Compound	Space group	Case	Theory	Remark	E_f [eV]
CuGa5	I4/mcm	neutral Ga vacancy (10-fold site), 24-atom cell, Cu-rich	r2SCAN	-	-0.07
Na2ScAgF6	R3	neutral Ag-on-Na antisite (site 1 of 2), 30-atom cell, from the pure elements	HSE06	doubtful: it includes the strain energy of another functional's geometry	3.81
SrIn6Ga2	P4/mmm, No. 123	neutral H at an interstitial site, 36-atom cell, from the pure elements	r2SCAN+D3(BJ)	doubtful: it includes the strain energy of another functional's geometry	0.62
HfAlC2	P4/mmm, No. 123	neutral Hf vacancy, 32-atom cell, from the pure elements	HSE06	doubtful: it includes the strain energy of another functional's geometry	9.50
Mg2AgGa8	P4/mmm, No. 123	neutral Ga-on-Mg antisite defect, 33-atom cell, from the pure elements	r2SCAN	-	0.78
GeSi13	R3, No. 146	neutral Cu at an interstitial site, 28-atom cell, Si-rich	LDA	doubtful: it includes the strain energy of another functional's geometry	1.31
Y2Pd6B	P4/mmm, No. 123	neutral B vacancy, 36-atom cell, from the pure elements	r2SCAN	-	-0.92
AgBrCl	-	neutral Br vacancy in a sheet, 36-atom cell, from the pure elements	LDA	doubtful: it includes the strain energy of another functional's geometry	1.16